Simulation summary

derived from AMSET without the carriers' screening of phonons (r²SCAN's bands fitted to HSE06's, with spin-orbit coupling), and from the phonons' Boltzmann equation (r²SCAN+rVV10) gives Ag3AuIn2Ga2Te8 (P2) a maximum p-type thermoelectric figure of merit at 900 K (κL scaled from 300 K) of 2.71.

r2SCAN gives a (331)-oriented surface of W-phase YMgZn2 a surface energy σ of 1.3 J/m2.

r2SCAN gives Ti4GeB4N (R3m) a formation energy of -1.2 eV per atom.

r2SCAN predicts that O3 Pb2 Tl2 (I2_13) has a magnetic moment per atom of 0.0 μB/atom.

AMSET (on r²SCAN's bands) gives Al4As2S3 (Pca21) (wavelength: 266, thickness: 1200, diameter: 40, bias: 3, gap: HSE06, bands: semilocal) a μn (photodiode) of 96.4 cm² V⁻¹ s⁻¹ and a μp in the photodiode of 5.2 cm² V⁻¹ s⁻¹.

r2SCAN predicts that CaTi2O4 (Cmcm) has a shear elastic modulus of 98 GPa and a Young's modulus (Y) of 252 GPa.

r²SCAN+U predicts that C2 Mn1 Ni1 O6 (R-3) has a volume per atom of 10 Å³ per atom.

r2SCAN gives Ni4 O9 Ta2 (P-3c1) a magnetic moment per atom of 0.0 μB/atom.

r2SCAN gives Sc2SiS (Cmcm) a r2SCAN electron-phonon resistivity at room temperature in the lowest-resistivity direction, including any SOC correction of 27.86 μΩ·cm.

HSE06 gives Mg1 P4 Te1 (P2_1) a calculated minimum vertical gap between the valence and conduction bands of 0.68 eV and a calculated fundamental gap including spin–orbit effects of 0.68 eV.

r2SCAN gives As2 O8 Sr1 Zn2 (P2_1/c) a phonon mean free path at 50% cumulative lattice thermal conductivity at room temperature (BTE, r2SCAN) of 17.1 nm and a Γ_4ph/Γ_total of heat-carrying phonons at room temperature (r2SCAN, BTE) of 28.8 %.

r²SCAN's bands fitted to HSE06's (with spin-orbit coupling) predicts that Y3AlTe4Se2 (Cmc21) (temperature: 900, bands: hse06, carriers: holes, doping: 19) has an Eg of the adopted band structure in HSE06 with spin-orbit interaction of 1.51 eV.

r²SCAN+rVV10 predicts that Ba2RuC18H18Cl6 (P-1) has a bulk modulus K of 46 GPa.

HSEsol predicts that Na1 S4 Sn1 Y1 (P2/c) has a magnetic moment per atom of 0.0 μB/atom.

Meep, on r²SCAN+rVV10 with the gap of HSE06 gives Zn5In18AlO5N19 (Pm) a polarization extinction ratio (PER) of the wire grid at 193 nm of 48.7 dB and a wire-grid transmittance T at λ = 193 nm of 28 %.

optB86b-vdW gives pilsenite (Bi4Te3) a ρ_calc of 8.36 g cm⁻³, an energy relative to competing phases of -10 meV atom⁻¹ and a N(EF) of 0.02 per eV per atom. In experiments on it, the density is 8.45 g/cm³ (pilsenite).

r²SCAN+rVV10 predicts that Ca4 Sn1 Te5 (R-3m) has a formation energy of -1.6 eV per atom.

the Bethe-Salpeter equation (on r²SCAN's bands) gives In1 K11 O16 P4 (P1) (gap: G0W0) a S1 exciton binding energy (BSE) of 1.200 eV, an E(first bright exciton) − E(S1) of 0.000 meV, an energy difference ΔE between the first non-dark singlet state and the lowest singlet state of 0.000 meV, a total oscillator strength of the lowest bright exciton of 0.89 per nm³, an oscillator strength f of the lowest-energy bright exciton, maximized over light polarization of 2.7 per nm³ and an exciton singlet–triplet splitting of 1513.3 meV.

r2SCAN predicts that In3 Ni1 Rh1 Ru1 Zr3 (P-6) has a bulk modulus K of 135 GPa.

r2SCAN predicts that Ni1 Sc2 Tc3 (P6_3/mmc) has a ρ_calc of 7.65 g cm⁻³, an energy relative to competing phases of 9 meV atom⁻¹, an atomization energy per atom of 5.60 eV per atom and a N(EF) of 0.82 per eV per atom.

r²SCAN+U gives Ba1 O6 Ti1 V2 (Cmc2_1) a maximum local moment m_max of 1.47 μB, a magnetization of 0.00 T and an energetic preference for ferromagnetism over the lowest-lying alternative ordering of -35 meV per magnetic atom.

r2SCAN predicts that F1 Ge4 In4 O13 (F-43m) has a volume per atom of 11 Å³ per atom.

r2SCAN gives a (211)-oriented surface of Ca1 Co2 Zn2 (I4/mmm) a surface energy σ of 1.0 J/m2.

r²SCAN+U gives F2 Ga2 O10 Sn1 V4 (Cm) a ρ_calc of 4.30 g cm⁻³ and an energy relative to competing phases of 67 meV atom⁻¹.